DFT results

We ran r²SCAN on an O-site vacancy adjacent to Hf-site Sn in monoclinic HfO₂ (P2₁/c, monoclinic) (O sublattice position coordinated by 3 Hf atoms, mean separation 2.08 Å, total spin magnetization 0 μB (charge state +2), 1 μB (charge state +1), metastable state of the +2 defect) (remark: one charge is never the lowest (negative U); the host also self-traps holes; such values missed their lab check) and found that its FWHM at 0 K of the luminescence from hole capture by a centre of charge +1 is 0.51 eV. We ran HSE on Ti in an interstitial position in 4H-SiC (net magnetization 2 μB (q = +2), 3 μB (q = +1)) (remark: such values missed their lab check) and found that its emission bandwidth at 0 K for electron capture by a center of charge +2 is 0.36 eV and its FWHM at 0 K of the luminescence from hole capture by a centre of charge +1 is 0.39 eV. When Si-site Au in β-Si₃N₄ (net magnetization 1 μB (q = -2), 0 μB (q = -3)) is calculated with DD-r²SCAN (remark: such values missed their lab check), the emission bandwidth at 0 K for electron capture by a center of charge -2 is 0.41 eV and the FWHM at 0 K of the luminescence from hole capture by a centre of charge -3 is 0.44 eV.